- ZnInGeSb$_{3}$ in Cm: r2SCAN+rVV10 density 5.67 g/cm³, energy above competing phases 30 meV/atom, cohesive energy 2.86 eV/atom, states at Fermi level 0.05 per eV per atom
- Ba$_{2}$TiSi$_{2}$O$_{8}$ in P4bm: r2SCAN density 4.41 g/cm³, energy above competing phases -19 meV/atom, cohesive energy 6.41 eV/atom [measured: density 4.43 g/cm³ (fresnoite)]
- Li$_{6}$Ag$_{2}$Sn in R-3m: PBEsol density 4.30 g/cm³, energy above competing phases 29 meV/atom, states at Fermi level 0.40 per eV per atom
- Dy$_{6}$C$_{3}$S$_{2}$ in C2/m: r2SCAN density 8.04 g/cm³, states at Fermi level 0.30 per eV per atom